r2SCAN+rVV10 gives Pd2Te3 (#166) a net magnetic moment of 0.0 μB per atom.